Crystal & Space group & Method & Remark & Result \\
\hline
Ag2CdGeTe4 & I-4 & r2SCAN + spin-orbit coupling & The undoped crystal's own electrons and holes change the coefficient by 10 μV/K or more up to 10¹⁸ per cm³ at 300 K, up to 10¹⁹ at 600 K and up to 10²⁰ at 900 K, and the second set's often at heavier doping and lower temperature too. Those values, of which some even have their sign reversed, hang on the gap, and on giving electrons and holes the same relaxation time. r2SCAN usually makes a gap too narrow. HSE06 gives these bands a gap of 0.61 eV & 300 K conductivity-to-relaxation-time ratio (undoped) 0.021 ×10¹⁸ per Ω m s; 600 K conductivity-to-relaxation-time ratio (undoped) 0.32 ×10¹⁸ per Ω m s; 900 K conductivity-to-relaxation-time ratio (undoped) 1.1 ×10¹⁸ per Ω m s \\
BaAgAuSe$_{2}$ & #67 & r2SCAN + spin-orbit coupling & The undoped crystal's own electrons and holes change the coefficient by 10 μV/K or more up to 10¹⁸ per cm³ at 900 K, and the second set's often at heavier doping and lower temperature too. Those values hang on the gap, and on giving electrons and holes the same relaxation time. r2SCAN usually makes a gap too narrow. HSE06 gives these bands a gap of 1.26 eV & 600 K conductivity-to-relaxation-time ratio (undoped) 0.0013 ×10¹⁸ per Ω m s; 900 K conductivity-to-relaxation-time ratio (undoped) 0.042 ×10¹⁸ per Ω m s \\
LiNdGe & #189 & HSE & - & undoped conductivity σ along lattice vector a divided by scattering time τ at 300 K 1.8 ×10¹⁸ per Ω m s; undoped conductivity σ along lattice vector a divided by scattering time τ at 600 K 3.6 ×10¹⁸ per Ω m s; undoped conductivity σ along lattice vector a divided by scattering time τ at 900 K 5.5 ×10¹⁸ per Ω m s; σ$_{c}$/τ (undoped, 300 K) 11 ×10¹⁸ per Ω m s; σ$_{c}$/τ (undoped, 600 K) 23 ×10¹⁸ per Ω m s; σ$_{c}$/τ (undoped, 900 K) 35 ×10¹⁸ per Ω m s \\
Au1 Ba2 N1 & #166 & r2SCAN + spin-orbit coupling & The undoped crystal's own electrons and holes change the coefficient by 10 μV/K or more up to 10¹⁸ per cm³ at 600 K and up to 10¹⁹ at 900 K, and the second set's often at heavier doping and lower temperature too. Those values, of which some even have their sign reversed, hang on the gap, and on giving electrons and holes the same relaxation time. r2SCAN usually makes a gap too narrow. HSE06 gives these bands a gap of 0.93 eV & 600 K conductivity-to-relaxation-time ratio (undoped) 0.033 ×10¹⁸ per Ω m s; 900 K conductivity-to-relaxation-time ratio (undoped) 0.47 ×10¹⁸ per Ω m s \\
3R-WSe2 & R3m & r2SCAN + spin-orbit coupling & The undoped crystal's own electrons and holes change the coefficient by 10 μV/K or more up to 10¹⁸ per cm³ at 900 K, and the second set's often at heavier doping and lower temperature too. Those values hang on the gap, and on giving electrons and holes the same relaxation time. r2SCAN usually makes a gap too narrow. HSE06 gives these bands a gap of 1.36 eV & undoped conductivity σ along lattice vector a divided by scattering time τ at 600 K 0.00032 ×10¹⁸ per Ω m s; undoped conductivity σ along lattice vector a divided by scattering time τ at 900 K 0.019 ×10¹⁸ per Ω m s; σ$_{c}$/τ (undoped, 600 K) 0.00027 ×10¹⁸ per Ω m s; σ$_{c}$/τ (undoped, 900 K) 0.014 ×10¹⁸ per Ω m s \\
NaCl-type erbium monophosphide & - & HSE & - & 300 K conductivity-to-relaxation-time ratio (undoped) 66 ×10¹⁸ per Ω m s; 600 K conductivity-to-relaxation-time ratio (undoped) 68 ×10¹⁸ per Ω m s; 900 K conductivity-to-relaxation-time ratio (undoped) 71 ×10¹⁸ per Ω m s \\
Cu2B2SeS3 & C2 & r2SCAN + spin-orbit coupling & - & intrinsic conductivity normalised by the scattering time τ along the axis of highest σ at 900 K 0.00011 ×10¹⁸ per Ω m s; undoped σ/τ along the second-best conducting axis at 900 K 9.3e-05 ×10¹⁸ per Ω m s; smallest eigenvalue of the σ/τ tensor at zero doping and 900 K 7e-05 ×10¹⁸ per Ω m s \\
CuAl$_{2}$AsSe$_{2}$ & #119 & r2SCAN + spin-orbit coupling & The undoped crystal's own electrons and holes change the coefficient by 10 μV/K or more up to 10¹⁸ per cm³ at 900 K, and the second set's often at heavier doping and lower temperature too. Those values hang on the gap, and on giving electrons and holes the same relaxation time. r2SCAN usually makes a gap too narrow. HSE06 gives these bands a gap of 1.77 eV & undoped conductivity σ along lattice vector a divided by scattering time τ at 600 K 0.00012 ×10¹⁸ per Ω m s; undoped conductivity σ along lattice vector a divided by scattering time τ at 900 K 0.0096 ×10¹⁸ per Ω m s; σ$_{c}$/τ (undoped, 600 K) 5.3e-05 ×10¹⁸ per Ω m s; σ$_{c}$/τ (undoped, 900 K) 0.0032 ×10¹⁸ per Ω m s \\
Sr$_{2}$Ag$_{2}$ZrS$_{5}$ & #12 & r2SCAN + spin-orbit coupling & The undoped crystal's own electrons and holes change the coefficient by 10 μV/K or more up to 10¹⁸ per cm³ at 600 K and up to 10¹⁹ at 900 K, and the second set's often at heavier doping and lower temperature too. Those values, of which some even have their sign reversed, hang on the gap, and on giving electrons and holes the same relaxation time. r2SCAN usually makes a gap too narrow. HSE06 gives these bands a gap of 1.16 eV & 300 K conductivity-to-relaxation-time ratio (undoped) 1.3e-05 ×10¹⁸ per Ω m s; 600 K conductivity-to-relaxation-time ratio (undoped) 0.013 ×10¹⁸ per Ω m s; 900 K conductivity-to-relaxation-time ratio (undoped) 0.17 ×10¹⁸ per Ω m s \\
Ba2NCl & R-3m & r2SCAN + spin-orbit coupling & The undoped crystal's own electrons and holes change the coefficient by 10 μV/K or more up to 10¹⁸ per cm³ at 900 K, and the second set's often at heavier doping and lower temperature too. Those values hang on the gap, and on giving electrons and holes the same relaxation time. r2SCAN usually makes a gap too narrow. HSE06 gives these bands a gap of 1.88 eV & undoped conductivity σ along lattice vector a divided by scattering time τ at 600 K 0.00019 ×10¹⁸ per Ω m s; undoped conductivity σ along lattice vector a divided by scattering time τ at 900 K 0.017 ×10¹⁸ per Ω m s; σ$_{c}$/τ (undoped, 600 K) 0.00015 ×10¹⁸ per Ω m s; σ$_{c}$/τ (undoped, 900 K) 0.013 ×10¹⁸ per Ω m s \\
Ag$_{3}$GeF$_{7}$ & #8 & r2SCAN + spin-orbit coupling & The undoped crystal's own electrons and holes change the coefficient by 10 μV/K or more up to 10¹⁹ per cm³ at 900 K, and the second set's often at heavier doping and lower temperature too. Those values hang on the gap, and on giving electrons and holes the same relaxation time. r2SCAN usually makes a gap too narrow. HSE06 gives these bands a gap of 2.51 eV; The holes are so heavy that they may hop rather than move in bands, which the calculation assumes & 900 K conductivity-to-relaxation-time ratio (undoped) 0.0095 ×10¹⁸ per Ω m s \\
MgZrPt$_{2}$Sb$_{2}$ & #122 & r2SCAN + spin-orbit coupling & The undoped crystal's own electrons and holes change the coefficient by 10 μV/K or more up to 10¹⁹ per cm³ at 600 K and up to 10¹⁹ at 900 K, and the second set's often at heavier doping and lower temperature too. Those values hang on the gap, and on giving electrons and holes the same relaxation time. HSE06 gives these bands a gap of 0.46 eV & 300 K conductivity-to-relaxation-time ratio (undoped) 0.0074 ×10¹⁸ per Ω m s; 600 K conductivity-to-relaxation-time ratio (undoped) 0.17 ×10¹⁸ per Ω m s; 900 K conductivity-to-relaxation-time ratio (undoped) 0.70 ×10¹⁸ per Ω m s \\
BiInSe$_{3}$ & #36 & HSE06 + spin-orbit coupling & - & undoped conductivity σ along lattice vector a divided by scattering time τ at 600 K 8.2e-05 ×10¹⁸ per Ω m s; undoped conductivity σ along lattice vector a divided by scattering time τ at 900 K 0.0078 ×10¹⁸ per Ω m s; b-axis electrical conductivity per relaxation time σ/τ of the undoped material at 600 K 3.9e-05 ×10¹⁸ per Ω m s; b-axis electrical conductivity per relaxation time σ/τ of the undoped material at 900 K 0.0029 ×10¹⁸ per Ω m s; σ$_{c}$/τ (undoped, 600 K) 4.2e-05 ×10¹⁸ per Ω m s; σ$_{c}$/τ (undoped, 900 K) 0.0037 ×10¹⁸ per Ω m s \\
SbS & #164 & HSE06 + spin-orbit coupling & - & undoped conductivity σ along lattice vector a divided by scattering time τ at 300 K 4.1 ×10¹⁸ per Ω m s; undoped conductivity σ along lattice vector a divided by scattering time τ at 600 K 8.3 ×10¹⁸ per Ω m s; undoped conductivity σ along lattice vector a divided by scattering time τ at 900 K 11 ×10¹⁸ per Ω m s \\
PbS$_{3}$ & #11 & r2SCAN + spin-orbit coupling & The undoped crystal's own electrons and holes change the coefficient by 10 μV/K or more up to 10¹⁸ per cm³ at 600 K and up to 10¹⁹ at 900 K, and the second set's often at heavier doping and lower temperature too. Those values hang on the gap, and on giving electrons and holes the same relaxation time. r2SCAN usually makes a gap too narrow. HSE06 gives these bands a gap of 0.60 eV & intrinsic conductivity normalised by the scattering time τ along the axis of highest σ at 300 K 0.0021 ×10¹⁸ per Ω m s; intrinsic conductivity normalised by the scattering time τ along the axis of highest σ at 600 K 0.20 ×10¹⁸ per Ω m s; intrinsic conductivity normalised by the scattering time τ along the axis of highest σ at 900 K 1.1 ×10¹⁸ per Ω m s; undoped σ/τ along the second-best conducting axis at 300 K 0.0012 ×10¹⁸ per Ω m s; undoped σ/τ along the second-best conducting axis at 600 K 0.12 ×10¹⁸ per Ω m s; undoped σ/τ along the second-best conducting axis at 900 K 0.74 ×10¹⁸ per Ω m s \\
Ti2TlC & P63/mmc & r2SCAN + spin-orbit coupling & The undoped crystal's own electrons and holes change the coefficient by 10 μV/K or more up to 10²¹ per cm³ at 300 K, up to 10²¹ at 600 K and up to 10²¹ at 900 K, and the second set's often at heavier doping and lower temperature too. Those values hang on the overlap, and on giving electrons and holes the same relaxation time. r2SCAN can close a real gap. HSE06 gives these bands no gap & undoped conductivity σ along lattice vector a divided by scattering time τ at 300 K 340 ×10¹⁸ per Ω m s; undoped conductivity σ along lattice vector a divided by scattering time τ at 600 K 340 ×10¹⁸ per Ω m s; undoped conductivity σ along lattice vector a divided by scattering time τ at 900 K 340 ×10¹⁸ per Ω m s; σ$_{c}$/τ (undoped, 300 K) 56 ×10¹⁸ per Ω m s; σ$_{c}$/τ (undoped, 600 K) 58 ×10¹⁸ per Ω m s; σ$_{c}$/τ (undoped, 900 K) 59 ×10¹⁸ per Ω m s \\